Computed values

At the harmonic transition-state theory on RPBE//rev-vdW-DF2 level, Rh(CH₂CHCH₂)₃* → Rh(CH₂CHCH₂)₂(CH₂CHCH)* + H* on Rh(111) precovered with 1.9 CH₂CHCH₂/nm² (lateral cell area: 1.57 nm²) (remark: the barrier may be far too high, as the path may not begin at the reactant's lowest pose; any barrier to entering the layer is left out; may be too fast, as any rise to the separated fragments isn't counted) shows a common logarithm of the reaction probability per surface collision from the gas phase at 300 °C, layer blocking not included of -15.2. At the harmonic transition-state theory on RPBE//rev-vdW-DF2 level, HCl* → Cl* + H* on Al₃Ta(110), Al termination, C precoverage 9.3 nm⁻² (lateral cell area: 1.4 nm²) (remark: the surface itself rearranges; an adsorbed state may be short-lived; the layer has a lower arrangement that the search missed; the barrier may be far too high, as the path may not begin at the reactant's lowest pose; the layer rearranges into a higher form than its reference, and a lower one may exist; the search may have missed a lower arrangement of the layer; may include a further rebuilding of the surface) shows a log10(kf/s⁻¹) at 200 °C of 7.3, a log10(kf/s⁻¹) at 300 °C of 8.2 and a log10(kf/s⁻¹) at 400 °C of 8.8. According to DFT-r2SCAN, a nearest-neighbor Ag_Zn–V_O pair in wurtzite zinc(II) oxide in P6₃mc, No. 186 (N↑ − N↓ equivalent to 0 μB at q = +1 and 1 μB at q = 0) (remark: one charge is never the lowest (negative U)) has a generalised configuration coordinate offset ΔQ between the +1 and 0 charge states of 5.35 amu^½ Å and a largest atomic displacement between the +1 and 0 charge states of 0.36 Å. At the transition-state theory on PBEsol with r2SCAN+rVV10's prefactor level, a single Au adatom on Ta(100) (remark: the same calculation in r2SCAN+rVV10 missed its lab check on barriers) shows a site-to-site jump frequency per path along the easiest direction at 25 °C of 23 s⁻¹, a site-to-site jump frequency per path along the easiest direction at 100 °C of 3300 s⁻¹, a site-to-site jump frequency per path along the easiest direction at 250 °C of 970000 s⁻¹ and a site-to-site jump frequency per path along the easiest direction at 400 °C of 2.3e+07 s⁻¹. At the r2SCAN+rVV10 level, B1 MgO with 3 substitutional Be on the Mg sublattice per 16-formula-unit supercell (most favorable arrangement found, cell and ions relaxed, space group Cm (No. 8), referred to pseudo-cubic axes a ≤ b ≤ c) (remark: this method missed its lab check) shows a soft-mode dielectric strength normalised to the sum over all polar phonons (E ∥ b) of 0.17 and a fraction of the c-axis ionic permittivity due to the soft mode of 0.17. At the DFT-r2SCAN level, Sb at the coincidence-site-lattice (CSL) interface of Cu(111) and trigonal Ta₂N(0001) with Ta termination (on the highest-compression Cu site, 1 solute per 0.72 nm², 13:9 surface-cell ratio, 13.9° in-plane rotation, Ta₂N under -1.2% and -1.2% strain) (remark: not checked against measurements; an idealized interface, with no sites tried inside the Ta2N) shows a segregation energy ΔE_seg from a bulk Cu substitutional site (negative if bound) of 0.50 eV. According to r2SCAN+rVV10, MoOCl₄ adsorbed on the clean m-ZrO₂(-111) surface (undissociated, 0.75 molecules/nm²) (remark: partly dissociated, with a bond stretched by over 18%) has a shortest adsorbate–surface Cl–Zr distance of 2.56 Å, a shortest adsorbate–surface Mo–O distance of 1.83 Å, a largest change in Mo-Cl bond length on adsorption of 0.413 Å and a largest change in Mo-O bond length on adsorption of 0.013 Å. According to DFT-PBEsol, diffusion of the pair of substitutional P and a vacancy on Si sites along the (112)[1-10] symmetric tilt grain boundary in C11b WSi2 (remark: not checked against measurements) has a migration barrier along [1-10] of 2.55 eV, a migration barrier along [11-1] of 2.81 eV, a lowest-direction migration energy relative to bulk of 1.59 eV and a migration barrier in the easiest direction minus the bulk's, plus the segregation energy of -0.45 eV. According to RPBE//rev-vdW-DF2, the reaction cyclo[CH₂CH₂CH₂CH₂CH₂CH₂CH₂CH₂]* → cyclo[CH₂CH₂CH₂CH₂CH₂CH₂CH₂CH]* + H* on Al/Cu-terminated η2-CuAl(001) (axes b < c < a) (remark: the reactant is unbound in this method, so this means little) has a transition-state energy relative to the adsorbed reactant of 1.60 eV. At the r2SCAN ΔSCF level, a nearest-neighbor O_As–Si_Al pair in B3 aluminum arsenide (charge 0, atom: Si with 3 As at 2.44 Å, part of the defect) (remark: such values missed their lab check; one k-point can split like atoms by about 0.3 eV; the frozen core may make Si's shifts 10 to 20% too large) shows a Si 2p BE shift referenced to the silicon-on-aluminum defect with charge +1 of -1.66 eV, an initial-state contribution to the Si 2p core-level shift relative to substitutional Si on the Al site in charge state +1 of -1.70 eV and a Si 2p XPS shift due to final-state effects (referenced to silicon substituting for aluminum in the +1 charge state) of 0.04 eV. At the DFT-HSE06 level, a nearest-neighbor Al_Hf–Al_Hf pair in baddeleyite-type hafnia (charge -1, spin 1/2, about C1 symmetry, nucleus: Al with 4 O at 1.84 to 1.88 Å, part of the defect, 2.62 Å from the atom with the most spin) (remark: this charge is never the stable one) shows a quadrupole coupling constant CQ(²⁷Al) of 10.0 MHz, an asymmetry parameter η of 0.23, a local spin population from Voronoi analysis of -0.007 electrons, a local s-channel spin population (PAW-sphere projection) of -0.002 electrons, a l = 1 component of the spin population in the atom's PAW sphere of -0.003 electrons and a Nd↑ − Nd↓ in the atom's PAW sphere of -0.001 electrons. According to rev-vdW-DF2, the band of the antisymmetric C-H stretch of CH3 bonded to C (2 modes per cell) at the reacting site after the step O-H* + SiMe3(OEt) → O-SiMe2(OEt)* + CH4 on a-SiO₂ surface at a coverage of 4.1 OH/nm² (A_cell = 1.5 nm²) (remark: one small patch, and a learned potential made the glass; the product may have lower forms) has a mean length of the bonds involved in the stretch of 1.102 Å.